First-principles data

RPBE predicts that Ga2Mn (100) (P4/mmm, #123) has an OH adsorption energy (RPBE) of -0.27 eV, an OOH adsorption energy (RPBE) of 2.99 eV and a RPBE adsorption energy difference (OH minus OOH) of -3.255 eV.

RPBE gives the (100) surface of Ti3Nb2MoB4 (Amm2) (slab: large) an OH adsorption energy (RPBE) of -2.155 eV.

RPBE gives In5Se (C2/m, #12) (remark: +0.37 eV on another face) an OH adsorption energy (RPBE) of 0.08 eV.

RPBE predicts that SnNi6Te2 (001) (I4mm, #107) has an OH adsorption energy (RPBE) of 0.67 eV.

RPBE predicts that Pd2Y5Te2 (001) (Cmcm, #63) (slab: large) has an OH adsorption energy (RPBE) of -1.97 eV.

RPBE gives Ta4C3 (R3m) (remark: −1.46 eV on another face) an OH adsorption energy (RPBE) of -1.732 eV.

RPBE predicts that AuAg4Li4 (110) (I4/mmm, #139) (remark: relaxed again to a volume 9% larger than its try's) has an OH adsorption energy (RPBE) of -0.90 eV.

RPBE predicts that Zn2Ni6Y3 (100) (Im-3m, #229) has an OH adsorption energy (RPBE) of -1.92 eV.

RPBE gives Co2Hf5Te2 (001) (Cmcm, #63) (slab: large) an OH adsorption energy (RPBE) of -1.66 eV.

RPBE predicts that the (001) surface of CaNiGe (P4/nmm) has an OH adsorption energy (RPBE) of -1.30 eV, an energy of chlorine adsorption with the revised Perdew–Burke–Ernzerhof (RPBE) functional of -2.33 eV and a relative adsorption energy Ead(Cl) − Ead(OH) at the RPBE level of -1.026 eV.

RPBE predicts that CaZn5 (P6/mmm) (remark: −0.90 eV and −1.29 eV on other faces) has an OH adsorption energy (RPBE) of -1.65 eV.

RPBE predicts that SnThSe (001) (P4/nmm, #129) has an OH adsorption energy (RPBE) of -1.02 eV.

RPBE gives Mo6HoSe8 (11-20) (R-3, #148) (slab: large) an OH adsorption energy (RPBE) of -0.722 eV.

RPBE predicts that AlRh2Mg3 (111) (Fd-3m, #227) has an OH adsorption energy (RPBE) of -1.38 eV.

RPBE predicts that Al2CdAu7 (114) (I4/mmm, #139) has an OH adsorption energy (RPBE) of -0.97 eV, an OOH adsorption energy (RPBE) of 2.63 eV and a RPBE adsorption energy difference (OH minus OOH) of -3.6 eV.

RPBE predicts that the (001) surface of Hf2SiAs3 (P-4m2) (slab: large) has an OH adsorption energy (RPBE) of 0.06 eV.